DFT results

Crystal	Space group	System	Theory	Result
Ru2O3	R-3c	-	HSE06	net spin moment 0.00 μ_B/atom
MgAl2Te4	R-3m	-	optB88-vdW	mass density 4.42 g/cm3; energy relative to competing phases 38 meV atom⁻¹
Fe10Ga4Te3	P63/m	-	r2SCAN	volume 15.6 Å³/atom
Ti5Fe2Ru8Sn2Si3	C2/m	-	r²SCAN+rVV10	net spin moment 0.00 μ_B/atom
TiZn16Sn15As8P24	P1	-	r²SCANh	calculated bandgap 1.54 eV
Sr3SnNb8O24	P1	-	r2SCAN	net spin moment 0.00 μ_B/atom
BeGeP2	Pna21	interstitial H	r²SCAN, against HSE06's band edges	donor ionization energy 0.52 eV; acceptor level above the VBM 0.95 eV; ionisation energy of the defect's deepest level with respect to the closer band edge 0.52 eV; formation energy of H_i⁺ at the VBM 1.27 eV
GaAl2Te3	C2/m	-	HSE06	calculated minimum direct band gap 2.04 eV